Simulation summary

Calculations on MoSi62Sb in R3m with r2SCAN (remark: the magnetic order is undecided) yield a largest atomic moment of 0.67 μB, a magnetisation of 0.01 T and a lead of parallel spins over the best other order of 3 meV per magnetic atom.

With r2SCAN, we obtain for diniobium trioxide (Nb2O3) in P-1 a formation energy of -2.46 eV per atom.

Calculations on HfTi3Si4O16 in P-4m2 with r2SCAN yield a bulk modulus of 240 GPa.

With r2SCAN, we obtain for Sc4ZrC3SbHF in P63mc a volume of 14.1 Å³ per atom.